| compound | symmetry | functional | compression modulus [GPa] |
|---|---|---|---|
| SrCaO2 | Pnma | rigid-ion Morse (force field) | 81 |
| PtAgAu₂ | P2/m | EAM (force field) | 157 |